cubic Y2O3 in Ia-3, no. 206, B(O) / r2SCAN with HSE06 band edges (remark: a charge may not be stable; the carriers may be the host's own; a further charge may be stable) / lower end of the stable charge-state range -3 e
ceria (CeO2), F(i) / DD-RSH-CAM (remark: a lower state may be missing; this method missed its lab check) / lower end of the stable charge-state range -1 e
2H-MoSe2 in P63/mmc, F on Se's site / r2SCAN+rVV10 with HSE06 band edges (remark: a charge may not be stable; this method missed its lab check) / lower end of the stable charge-state range -1 e
beta-Si3N4, Zr(Si) / HSE (remark: a further charge may be stable; the carriers may be the host's own; a charge may not be stable) / lower end of the stable charge-state range -4 e
ferroelectric orthorhombic ZrO2, Gd(Zr) / r2SCAN with HSE06 band edges (remark: this method missed its lab check) / lower end of the stable charge-state range -1 e
hexagonal La2O3 in P-3m1, Rh on La's site / DD-RSH-CAM (remark: a further charge may be stable) / lower end of the stable charge-state range -4 e
In3AlAs4 in P-43m, interstitial N, an ordered alloy / r2SCAN+rVV10 with HSE06 band edges (remark: a lower state may be missing; a charge may not be stable) / lower end of the stable charge-state range -1 e
YAl3N4 in Cm, no. 8, Ni(i), ordered alloy / r2SCAN with HSE06 band edges (remark: a lower state may be missing; a further charge may be stable) / lower end of the stable charge-state range 0.00 e
MgAl2O4 spinel, Cu(Mg) / DD-RSH-CAM (remark: a further charge may be stable; this method missed its lab check) / lower end of the stable charge-state range -1 e
zinc-blende GaAs in F-43m, no. 216, Ni(Ga) / HSE (remark: a charge may not be stable; this method missed its lab check) / lower end of the stable charge-state range -2 e
diamond-cubic Ge in Fd-3m, interstitial Ti / DD-RSH-CAM (remark: a lower state may be missing; a further charge may be stable; this method missed its lab check) / lower end of the stable charge-state range 0.00 e
zinc-blende GeSi in F-43m, K on Si's site / DD-RSH-CAM (remark: a charge may not be stable; a further charge may be stable) / lower end of the stable charge-state range -1 e
rutile SnO2, Al(Sn) / HSE (remark: not checked against measurements) / lower end of the stable charge-state range -1 e
HfO2 in Pca21, interstitial As / HSE (remark: a lower state may be missing; the guest may have taken a host atom's site; this method missed its lab check) / lower end of the stable charge-state range -3 e
α-SnO in P4/nmm, interstitial Mg / HSE (remark: a lower state may be missing; a further charge may be stable; this method missed its lab check) / lower end of the stable charge-state range 0.00 e
B1 MgO, Cl(i) / r2SCAN with HSE06 band edges (remark: a lower state may be missing; a further charge may be stable) / lower end of the stable charge-state range -1 e
2H-WS2 in P63/mmc, no. 194, Li(W) / r2SCAN+rVV10 with HSE06 band edges (remark: a charge may not be stable) / lower end of the stable charge-state range -3 e
3R-MoS2 in R3m, Na on Mo's site / HSE (remark: a charge may not be stable) / lower end of the stable charge-state range -3 e
ordered Hf0.5Zr0.5O2 in P-1, no. 2, H(O), at the 2i position of the ordered alloy, a site surrounded by 1 Hf, 2 Zr and 1 O atoms at 2.20 Å on average / DD-RSH-CAM (remark: the carriers may be the host's own; a charge may not be stable; a further charge may be stable; this method missed its lab check) / lower end of the stable charge-state range -1 e
3C-SiC in F-43m, Sr on Si's site / HSE (remark: a charge may not be stable) / lower end of the stable charge-state range -2 e
ferroelectric LiTaO3, Na(i) / HSE (remark: a lower state may be missing; a further charge may be stable; this method missed its lab check) / lower end of the stable charge-state range 0.00 e
GaAl7N8 in Cm, Na on Al's site, an ordered alloy, on the 2a site with 4 N neighbours at a mean 1.90 Å / r2SCAN with HSE06 band edges (remark: a lower state may be missing; a further charge may be stable) / lower end of the stable charge-state range -2 e
alpha-Al2O3 in R-3c, no. 167, Ni(i) / DD-RSH-CAM (remark: a lower state may be missing; this method missed its lab check) / lower end of the stable charge-state range -2 e
h-BN, Mn(B) / DD-RSH-CAM (remark: a charge may not be stable; this method missed its lab check) / lower end of the stable charge-state range -2 e